## Cs2GeCl4 (space group P21212, No. 18)
r²SCAN+rVV10 results
magnetic moment: 0.00 μB per atom

## Ag2Ru2O7 (space group Fd-3m)
r²SCANh results
formation energy: -0.69 eV per atom